Calculations on La₂Ni₂Ge (space group No. 15) with DFT-r2SCAN yield a free-carrier plasma frequency of 1.69 eV, a √⟨v_F²⟩ of 2.43 ×10⁵ m/s, a product of resistivity and mean free path of 45.7 ×10⁻¹⁶ Ω m², a min. plasma freq. of 1.33 eV, a highest plasma frequency ω_p in any direction of 2.10 eV and a ρλ product along the best axis of 30.9 ×10⁻¹⁶ Ω m².

With DFT-r2SCAN, we obtain for beta-WB (space group Cmcm) a W 5d orbital occupancy per atom of 4.9, an occupied W 5d band centre relative to E_F of -4.35 eV, a B 2p orbital occupancy per atom of 2.5 and an occupied B 2p band centre relative to E_F of -6.23 eV.

Calculations on ZrBi (space group No. 129) with r2SCAN+rVV10 yield an electric field gradient V_zz at Zr of 4.61 ×10²¹ V/m², a (V_xx − V_yy)/V_zz at the Zr site of 0.00, a magnitude of e²qQ/h at the Zr site of 19.6 MHz, a highest Zr NQR frequency of 5.88 MHz, an electric field gradient V_zz at Bi of 0.06 ×10²¹ V/m² and a (V_xx − V_yy)/V_zz at the Bi site of 0.00.

With DFT-r2SCAN, we obtain for RbVWO₆ (space group No. 149) a cell volume per atom of 15.6 Å3/atom.